Computed values

r2SCAN-D4//ωB97X-D3(BJ) run on product complex of the gas-phase ligand exchange ScCp3 + AlH3 → ScHCp2 + AlH2Cp, singlet state (remark: not checked against measurements) finished: enthalpy at 298 K relative to the separated reactants = -151.8 kJ/mol
ωB97M-V//ωB97X-D3(BJ) run on product complex of the gas-phase protolysis Pt(MeCp)(CH3)3 + HCl → Pt(CH3)3Cl + MeCpH, singlet; MeCpH: 1-methylcyclopentadiene (remark: not checked against measurements) finished: enthalpy at 298 K relative to the separated reactants = -27.4 kJ/mol